{"formula": "Ge1 O6 Ti1 W1", "sg": "Cmmm", "xc": "r2SCAN, with HSE06's ε∞", "maximum phonon frequency ω_max at Γ (with NAC) [1/cm]": 903}